Crystal  Symmetry  System  measured  Functional  Remark  Theoretical band-gap energy [eV]
Ti2PdNi3Al2  P-4m2  +1.5% [001]/[100] shear strain  -  HSEsol+SOC  -  0.00
rock-salt InN  Fm-3m  -  InN (phase not stated): band gap 0.7 eV (298 K, low doping, approximate)  HSE06  doubtful  1.06
Nb2Co  I4/mcm  +1.5% (110) biaxial strain  -  HSE06  -  0.00
Ta2ZnAl  Amm2  -  -  HSE06  -  0.00
ordered AlP0.5As0.5  R-3m  -  -  rVV10  -  0.00
ordered Mg0.75Cd0.25O  Imm2  -  -  HSE06  -  3.33
Sr3ZrAl2O9  P-3m1  -  -  HSEsol  -  0.00
Ni4CuAgAl6  C2/m  -  -  LDA (VWN)  -  0.00
BaPtAu4  Cmmm  at 2 GPa  -  SCAN+rVV10  -  0.00
In2O3  C2/m  -  In2O3 (bixbyite, Ia-3): band gap 2.93 eV  GW (G0W0 from PBEsol)  -  1.53
Sr3Sc2O5S  P4/mmm  +2.25% biaxial strain in the (001) plane  -  M08-HX  -  6.69
ordered Hf0.75Zr0.25  Pmm2  -  -  HSE06  -  0.00
HfW2N  Cmmm  -  -  PBEsol  -  0.00
Ti3VCN  Imm2  -  -  HSE06  -  0.00
HfTeH2  R3m  -  -  HSE06  -  0.82
In3SbSe2  I4/mmm  +2.4% strain along [110], no Poisson relaxation  -  HSE06  -  0.00